First-principles data

Se3Ti (P21/m, no. 11), temperature: 600, doping: 21 / DFT-r2SCAN / electron conductivity effective mass at n = 10²¹ cm⁻³ and 600 K: 0.55 m₀ / N_v*K* at 600 K for an electron density of 10²¹ cm⁻³: 9.2 / maximum n-type power factor along the best axis at 600 K (τ = 10 fs): 207.0 μW/(cm K²) / inertial (conductivity) effective mass at 10²¹ holes/cm³ and 600 K: 0.99 m₀ / N_v*K* (p = 10²¹ cm⁻³, T = 600 K): 1.7 / maximum p-type power factor along the best axis at 600 K (τ = 10 fs): 49.0 μW/(cm K²)